Calculated properties

| Crystal | Symmetry | System | Theory | Remark | Result |
|---|---|---|---|---|---|
| Ti2InGa | P4/mmm | on the lattice of Ti2InAl | MS1 | - | density of states within about 0.2 eV of the Fermi level 0.617 states/eV per atom; mean Fermi velocity 3.802 10⁵ m/s |
| Cu4TiMg | F-43m | lattice parameters set to MgHfCu4 values | r2SCAN | - | density of states within about 0.2 eV of the Fermi level 0.545 states/eV per atom |
| Sc2AsN | P4/mmm | - | WC | - | density of states within about 0.2 eV of the Fermi level 0.079 states/eV per atom |
| B2 MgAu | Pm-3m | +2.25% (001) biaxial strain | HSE12+SOC | - | density of states within about 0.2 eV of the Fermi level 0.239 states/eV per atom; mean Fermi velocity 15.47 10⁵ m/s |
| Nb3N | P-6m2 | lattice parameters set to Re3N values | optB88-vdW | - | density of states within about 0.2 eV of the Fermi level 0.814 states/eV per atom; mean Fermi velocity 3.820 10⁵ m/s |
| Ga | Cmcm | - | MS1 | - | density of states within about 0.2 eV of the Fermi level 0.353 states/eV per atom; mean Fermi velocity 14.16 10⁵ m/s |
| GaNb | Cmcm | -0.5% (010) biaxial strain | HSEsol | doubtful: the average over energy may be far from the value at the Fermi level itself, and can even change the other way | density of states within about 0.2 eV of the Fermi level 0.186 states/eV per atom |
| La3AuGa2 | P4/mmm | - | LDA | - | density of states within about 0.2 eV of the Fermi level 0.788 states/eV per atom |